Simulation summary

According to PBE, unrelaxed, MnCN2 (Pnnm) has an average altermagnetic spin splitting (PBE) of 0.065 eV, a PBE maximum altermagnetic splitting ΔE_max of 0.28 eV and a max. site magmom (PBE) of 4.09 μB.
According to r2SCAN+rVV10, TlNbSe2 (P-6m2) has a volume per atom of 24.6 Å³/atom.